With rev-vdW-DF2, we obtain for the band of the O-H stretch of hydrogen-bonded OH bonded to Si (the higher in wavenumber of 2 such; one mode per cell) at the reacting site after the step O-H* + SiPh(OMe)3 → O-SiPh(OMe)2* + MeOH on SiO2(101) (α-cristobalite, 4.9 single silanols/nm²) (cell covering 1.6 square nanometres) (remark: the product may have lower forms) a mean bond distance of the stretching bonds of 0.984 Å.
With r2SCAN+rVV10, we obtain for the band of the symmetric Ge-H stretch of GeH3 bonded to Si (one mode per cell) at the reacting site before the step GeH3* → GeH* + H2(g) (at two bonded surface atoms (Si-GeH3 and Si-H)) on otherwise H-covered Si(110) (1.3 nm² cell) a mean bond distance of the stretching bonds of 1.532 Å and a bond-projected interatomic force constant in Cartesian coordinates of 15.5 eV/Å².